{"compound": "TaN", "space_group": "P-62m", "system": "Ca on Ta's site, the lowest of the inequivalent sites", "method": "r2SCAN meta-GGA", "remark": "not checked against measurements; may not be converged with the cell's size", "heat of solution of calcium (references: bulk Ca and bulk Ta) [eV]": 0.52}
{"compound": "In atom inserted into amorphous Y2O3", "system": "in charge state +3, E_F = (E_VBM + E_CBM)/2, averaged over the most favourable site per cell", "method": "DD-PBE0 on r²SCAN geometries", "remark": "not checked against measurements; a learned potential made the glass", "solution energy referenced to the isolated In atom [eV]": -2.55}
{"compound": "amorphous-phase GeSe2", "system": "one Kr atom, site of lowest insertion energy in one supercell, nearest atom of the unperturbed glass 3.34 Å from its center, tightest contact Kr–Se 3.67 Å", "method": "rev-vdW-DF2 on r²SCAN+rVV10 geometries", "remark": "not checked against measurements; a learned potential made the glass", "insertion energy (from the gas phase, negative when bound) [eV]": -0.19}
{"compound": "nickel disilicide (NiSi2)", "space_group": "Fm-3m, no. 225", "system": "N bound to the Si vacancy, N coordinated by 3 Si and 1 Ni, vacancy formation energy included, N from NH3 releasing H2, removed Si referenced to elemental Si", "method": "PBEsol on rescaled r²SCAN geometries", "remark": "not checked against measurements", "heat of solution without zero-point correction [eV]": 3.19, "solution energy with zero-point vibrational energy (ZPVE) evaluated at the r2SCAN level [eV]": 2.79}
{"compound": "ruthenium monosilicide (RuSi)", "space_group": "Pm-3m, no. 221", "system": "cobalt-for-silicon substitution, rich limits from the elemental reference phases or the onset of spontaneous vacancy formation, neglecting secondary compound phases", "method": "optB86b-vdW on r²SCAN geometries", "remark": "not checked against measurements; a structure wasn't relaxed in its final electronic state; may not be converged with the cell's size", "Co impurity formation energy in the Ru-rich limit, referenced to bulk Co [eV]": 0.60, "Co impurity formation energy in the Si-rich limit, referenced to bulk Co [eV]": 1.20}
{"compound": "tantalum monocarbide (TaC)", "space_group": "Fm-3m, no. 225", "system": "yttrium-for-tantalum substitution", "method": "RPBE on r²SCAN geometries", "remark": "not checked against measurements", "heat of solution of yttrium (references: bulk Y and bulk Ta) [eV]": 0.61}
{"compound": "AlN2Ti", "space_group": "I4_1/amd, no. 141", "system": "bromine interstitial defect, energetically most favorable site, gaseous Br2 as the Br reservoir", "method": "RPBE on rescaled r²SCAN geometries", "remark": "not checked against measurements; the small cell strains the interstitial, raising its energy", "heat of solution without zero-point correction [eV]": 9.52, "solution energy with zero-point vibrational energy (ZPVE) evaluated at the r2SCAN level [eV]": 9.56}
{"compound": "NbSi2", "space_group": "P6222", "system": "Li on Si's site, rich limits set by the pure elements or spontaneous vacancies, ignoring other compounds", "method": "PBEsol on r²SCAN geometries", "remark": "not checked against measurements", "Li impurity formation energy in the Nb-rich limit, referenced to bulk Li [eV]": 0.43, "Li impurity formation energy in the Si-rich limit, referenced to bulk Li [eV]": 1.42}
{"compound": "Ir atom inserted into amorphous La2O3", "system": "in charge state +3, E_F = (E_VBM + E_CBM)/2, averaged over the most favourable site per cell", "method": "HSE06 on r²SCAN geometries", "remark": "not checked against measurements; a learned potential made the glass; the glass settled further in some cells", "solution energy referenced to the isolated Ir atom [eV]": -4.89}
{"compound": "zirconium disilicide (ZrSi2)", "space_group": "Cmcm, no. 63", "system": "C bound to the Zr vacancy, 3 Si and 1 Zr around C, counting the energy to form the vacancy, diamond as the C source, removed Zr placed in a pure Zr reservoir", "method": "r²SCAN+rVV10 on rescaled r²SCAN geometries", "remark": "not checked against measurements", "heat of solution without zero-point correction [eV]": 5.21}
{"compound": "tungsten mononitride (WN)", "space_group": "Pm-3m, no. 221", "system": "germanium-for-tungsten substitution", "method": "PBEsol on r²SCAN geometries", "remark": "not checked against measurements", "heat of solution of germanium (references: bulk Ge and bulk W) [eV]": 3.80}
{"compound": "dimolybdenum carbide (Mo2C)", "space_group": "Pbcn, no. 60", "system": "iron-for-molybdenum substitution", "method": "RPBE on r²SCAN geometries", "remark": "not checked against measurements", "heat of solution of iron (references: bulk Fe and bulk Mo) [eV]": 0.84}